First-principles data

| Compound | Space group | Method | ΔH_f [eV/atom] |
|---|---|---|---|
| scandium copper oxide (Sc3CuO6) | P-1 | r2SCAN meta-GGA | -3.03 |
| copper aluminum sulfide (Cu3AlS4) | I-42m | DFT (PBEsol) | -0.54 |